amorphous SiO2 with 4.1 OH/nm², reaction [C6H4N3]* + Ru(tmm)(CO)3 → [C6H4N3]Ru(tmm)(CO)2* + CO (Ru(tmm)(CO)3 = tricarbonyl(trimethylenemethane)ruthenium) at a full inhibitor layer of benzotriazole (bound by benzotriazole + OH* → C6H4N3* + H2O; 2.1 per nm²), cell footprint 1.45 nm², gas pressure set to 10 Pa by transition-state theory on rev-vdW-DF2//r2SCAN+rVV10 (remark: not checked against measurements; from a constrained structure, not a true saddle; one patch of a glass that a learned potential made; the slab has a lower form; the true top may be higher; with estimated vibrations) -> Arrhenius activation energy referenced to the adsorbed state at 250 °C 1.15 eV, log10 of the first-order rate constant for reaction of the adsorbed species, in s⁻¹, at 250 °C 0.8, lg of the reactive collision probability at the surface at 250 °C -11.0
amorphous Al2O3 with 7.2 OH per nm², reaction [C4H10O3Si]H* + MoO2Cl2 → [C4H10O3Si]MoO2Cl* + HCl at a full inhibitor layer of butyltrihydroxysilane (bound by Si(nBu)(OH)3 + OH* → SiC4H11O3* + H2O; 3.6 per nm²), 1.11 nm² cell, gas at 10 Pa by transition-state theory on ωB97M-V//r2SCAN+rVV10 (remark: not checked against measurements; an unconfirmed saddle; one patch of a glass that a learned potential made; the slab has a lower form; with estimated vibrations) -> Arrhenius activation energy referenced to the adsorbed state at 400 °C 0.93 eV, log10 of the first-order rate constant for reaction of the adsorbed species, in s⁻¹, at 400 °C 6.3, lg of the reactive collision probability at the surface at 400 °C -4.1
clean (110) surface of tungsten, reaction HfCl4 → HfCl3* + Cl* at a full inhibitor layer of butanoic acid (bound by nPrCOOH → C4H7O* + O* + ½ H2; 4.0 per nm²), cell footprint 1.48 nm², gas pressure set to 10 Pa by transition-state theory on r2SCAN+rVV10 (remark: not checked against measurements; a lower path may exist; from a constrained structure, not a true saddle; the inhibitors move aside, over an unknown barrier; the top may be a constrained point on the way into the layer; with estimated vibrations) -> Arrhenius activation energy referenced to the adsorbed state at 250 °C 0.77 eV, log10(A / s⁻¹) for the reaction from the adsorbed state at 250 °C 13.4, log10 of the first-order rate constant for reaction of the adsorbed species, in s⁻¹, at 250 °C 6.0, decadic logarithm of the reverse reaction rate constant, k in s⁻¹, at 250 °C 8.4, log10 of the one-way (forward) rate per site in s⁻¹ at 250 °C, with no reverse reaction 3.9
a-Si3N4 with 4.3 NH2/nm² and 4.3 NH/nm², reaction Ru(tmm)(CO)3 → Ru(tmm)(CO)2* + CO (Ru(tmm)(CO)3 = tricarbonyl(trimethylenemethane)ruthenium) at a full inhibitor layer of 2,2,6,6-tetramethyl-3,5-heptanedione (enol) (bound by Hthd + NH2* → C11H19O2* + NH3; 1.7 per nm²), less one molecule per cell,, cell footprint 1.16 nm², gas pressure set to 10 Pa by transition-state theory on HSE06-D3(BJ)//r2SCAN+rVV10 (remark: not checked against measurements; its edge-sharing tetrahedra may be unusually reactive; one patch of a glass that a learned potential made; the reference layer relaxed to a lower form; the slab has a lower form; with estimated vibrations) -> Arrhenius activation energy referenced to the adsorbed state at 250 °C 1.81 eV, log10 of the first-order rate constant for reaction of the adsorbed species, in s⁻¹, at 250 °C -4.0, decadic logarithm of the reverse reaction rate constant, k in s⁻¹, at 250 °C 6.6, EA (Arrhenius) for volatile product desorption at 250 °C 0.18 eV, log10 k_des (k_des in s⁻¹) for the gaseous product at 250 °C 12.5, lg of the reactive collision probability at the surface at 250 °C -15.0
amorphous HfO2 with 6.7 OH/nm², reaction O-H* + MoO2Cl2 → O-MoO2Cl* + HCl at a full inhibitor layer of acetylacetone (enol) (bound by Hacac + OH* → C5H7O2* + H2O; 3.3 per nm²), cell footprint 1.19 nm², gas pressure set to 10 Pa by transition-state theory on r2SCAN+rVV10 (remark: not checked against measurements; from a constrained structure, not a true saddle; one patch of a glass that a learned potential made; with estimated vibrations) -> Arrhenius activation energy referenced to the adsorbed state at 400 °C 0.76 eV, log10(A / s⁻¹) for the reaction from the adsorbed state at 400 °C 11.7, log10 of the first-order rate constant for reaction of the adsorbed species, in s⁻¹, at 400 °C 6.0, decadic logarithm of the reverse reaction rate constant, k in s⁻¹, at 400 °C 9.5, lg of the reactive collision probability at the surface at 400 °C -6.5
bare Ru(0001), reaction [C2H3O2]* + RuCp2 → C5H5* + [C2H3O2]Ru(C5H5)* (RuCp2 = bis(cyclopentadienyl)ruthenium) at a full inhibitor layer of acetic acid (bound by AcOH → C2H3O2* + ½ H2; 7.6 per nm²), 1.57 nm² cell, gas at 10 Pa by transition-state theory on rev-vdW-DF2//r2SCAN+rVV10 (remark: not checked against measurements; from a constrained structure, not a true saddle; with estimated vibrations) -> Arrhenius activation energy referenced to the adsorbed state at 250 °C 6.15 eV, log10 of the first-order rate constant for reaction of the adsorbed species, in s⁻¹, at 250 °C -47.2, lg of the reactive collision probability at the surface at 250 °C -61.5